Computed values

| Formula | Symmetry | Case | Theory | Remark | Result |
|---|---|---|---|---|---|
| Pb2Hg2SeTe3 | Pmm2 | - | r²SCAN | - | density of states N(E) averaged over approximately E<sub>F</sub> ± 0.2 eV 0.313 states/eV per atom |
| Hg5 Sn3 | P4/mmm | - | PBEsol | doubtful | density of states N(E) averaged over approximately E<sub>F</sub> ± 0.2 eV 0.396 states/eV per atom |
| Zr3SSe3Te2 | P3m1 | -1.2% biaxial strain in the (0001) plane | rev-vdW-DF2 | - | density of states N(E) averaged over approximately E<sub>F</sub> ± 0.2 eV 0.265 states/eV per atom; strain energy 2.660 meV/atom; mean in-plane stress σ<sub>∥</sub> (positive = tensile) -1.197 GPa |
| Cu3 Hg1 Te4 | P-43m | - | r²SCAN+rVV10 | - | density of states N(E) averaged over approximately E<sub>F</sub> ± 0.2 eV 0.552 states/eV per atom |
| Ir1 Nb1 | P4/mmm | +2% uniaxial strain along [001] | AM05 | - | density of states N(E) averaged over approximately E<sub>F</sub> ± 0.2 eV 0.873 states/eV per atom; mean Fermi velocity ⟨v<sub>F</sub>⟩ 6.105 10⁵ m/s; uniaxial stress σ (positive in tension) 5.950 GPa |
| B1 Ir6 Y2 | Fm-3m | +2% biaxial strain in the (001) plane, other dimensions held | PBEsol | - | density of states N(E) averaged over approximately E<sub>F</sub> ± 0.2 eV 0.482 states/eV per atom; strain energy 19.97 meV/atom; mean in-plane stress σ<sub>∥</sub> (positive = tensile) 10.06 GPa |
| Ce1 In1 Ni2 | Fm-3m | on the lattice of CeAu2In | PBEsol+SOC | - | density of states N(E) averaged over approximately E<sub>F</sub> ± 0.2 eV 2.018 states/eV per atom; largest local magnetic moment (spin contribution) 0.194 Bohr magnetons; max. abs. orbital moment on a single atom 0.189 Bohr magnetons |
| Al3 Co4 Nb1 | P4/mmm | - | HSE06 | - | density of states N(E) averaged over approximately E<sub>F</sub> ± 0.2 eV 0.244 states/eV per atom |
| Hg1 Pb4 Te5 | I4/mmm | - | OFR2 | - | density of states N(E) averaged over approximately E<sub>F</sub> ± 0.2 eV 0.185 states/eV per atom |
| Sc4FeIr | P4/mmm | - | PBEsol+SOC | - | density of states N(E) averaged over approximately E<sub>F</sub> ± 0.2 eV 0.695 states/eV per atom |
| AlBiS | Cmc21 | - | LDA | - | density of states N(E) averaged over approximately E<sub>F</sub> ± 0.2 eV 0.136 states/eV per atom |
| Co2 Cu3 Pt3 | Pm | - | TASK | - | density of states N(E) averaged over approximately E<sub>F</sub> ± 0.2 eV 0.642 states/eV per atom; spin polarization near the Fermi level -53.72 %; largest local magnetic moment (spin contribution) 2.203 Bohr magnetons |
| Cr4 Ta5 | I4/mmm | -3% biaxial strain in the (110) plane | LAK | - | density of states N(E) averaged over approximately E<sub>F</sub> ± 0.2 eV 0.708 states/eV per atom |
| Au4 Mg3 | Immm | - | HSE06 | - | density of states N(E) averaged over approximately E<sub>F</sub> ± 0.2 eV 0.257 states/eV per atom |
| NiAs-type ScTe | P6<sub>3</sub>/mmc | - | r²SCAN | - | density of states N(E) averaged over approximately E<sub>F</sub> ± 0.2 eV 0.778 states/eV per atom |
| Hf1 Nb4 | C2/m | - | HSE06 | - | density of states N(E) averaged over approximately E<sub>F</sub> ± 0.2 eV 1.074 states/eV per atom |
| Ba1 Ir1 K2 O5 | Immm | +0.5% biaxial strain in the (001) plane | vdW-DF-cx | - | density of states N(E) averaged over approximately E<sub>F</sub> ± 0.2 eV 0.781 states/eV per atom |
| MoPt3 | P63/mmc | - | PBEsol | - | density of states N(E) averaged over approximately E<sub>F</sub> ± 0.2 eV 0.717 states/eV per atom |
| TaMoAsBi | Imm2 | - | LDA | - | density of states N(E) averaged over approximately E<sub>F</sub> ± 0.2 eV 0.739 states/eV per atom; mean Fermi velocity ⟨v<sub>F</sub>⟩ 3.530 10⁵ m/s |
| AlAuB4 | P6/mmm | at 3 GPa | WC+SOC | - | density of states N(E) averaged over approximately E<sub>F</sub> ± 0.2 eV 0.143 states/eV per atom |
| Hf4ZrVN4 | Cm | - | r²SCAN | - | density of states N(E) averaged over approximately E<sub>F</sub> ± 0.2 eV 0.466 states/eV per atom |
| Mn2Hf3Si4 | C2/m | +1.5% biaxial strain in the (001) plane | OFR2 | - | density of states N(E) averaged over approximately E<sub>F</sub> ± 0.2 eV 0.534 states/eV per atom |
| Al1 C2 Nb4 Zn1 | P-6m2 | - | r²SCAN | - | density of states N(E) averaged over approximately E<sub>F</sub> ± 0.2 eV 0.454 states/eV per atom |
| Mo2 Pt1 Se2 Te4 | P-6m2 | - | HSE12 | - | density of states N(E) averaged over approximately E<sub>F</sub> ± 0.2 eV 0.205 states/eV per atom |
| Bi | Pnma | - | r²SCAN | - | density of states N(E) averaged over approximately E<sub>F</sub> ± 0.2 eV 0.427 states/eV per atom; mean Fermi velocity ⟨v<sub>F</sub>⟩ 6.259 10⁵ m/s |
| As3 Mo2 | C2/m | +2% uniaxial strain along [001] | rMS-RPBEl | - | density of states N(E) averaged over approximately E<sub>F</sub> ± 0.2 eV 0.376 states/eV per atom |
| Fe1 Mn5 | Amm2 | - | LDA | doubtful: the average over energy may be far from the value at the Fermi level itself, and can even change the other way | density of states N(E) averaged over approximately E<sub>F</sub> ± 0.2 eV 1.224 states/eV per atom |
| PtZn2Ag2 | Cm | - | HSE06 | - | density of states N(E) averaged over approximately E<sub>F</sub> ± 0.2 eV 0.207 states/eV per atom |
| Ag3 Ni1 Pt2 | C2/m | - | TASK | - | density of states N(E) averaged over approximately E<sub>F</sub> ± 0.2 eV 0.526 states/eV per atom |
| Pb1 Se2 Zn1 | P4/mmm | on the lattice of PbCdSe2 | HSE06 | - | density of states N(E) averaged over approximately E<sub>F</sub> ± 0.2 eV 0.152 states/eV per atom; mean Fermi velocity ⟨v<sub>F</sub>⟩ 7.737 10⁵ m/s |
| orthorhombic WP<sub>2</sub> | - | +2.4% shear strain between [100] and [001] | TM | - | density of states N(E) averaged over approximately E<sub>F</sub> ± 0.2 eV 0.181 states/eV per atom |
| Al1 Co1 Nb1 Ru1 | F-43m | - | r²SCAN | - | density of states N(E) averaged over approximately E<sub>F</sub> ± 0.2 eV 0.356 states/eV per atom; mean Fermi velocity ⟨v<sub>F</sub>⟩ 3.671 10⁵ m/s; spin polarization near the Fermi level 98.68 %; Voigt–Reuss–Hill shear modulus 96.84 GPa; Hill Young's modulus E<sub>H</sub> 252.5 GPa; stiffness matrix element C11 305.1 GPa |